Simulation summary

BaGa₂NiRh [I-4m2] by r2SCAN -> average volume per atom 20.7 Å3/atom
RuCu2Al3 [P4/mmm] by PET-OMat-S (machine-learned potential) -> average volume per atom 13.4 Å3/atom
CInOSc [P6₃mc] by MACE-MPA-0 (machine-learned potential) -> average volume per atom 14.1 Å3/atom
As₂In₅P₃ [C2] by r2SCAN+SOC -> average volume per atom 26.8 Å3/atom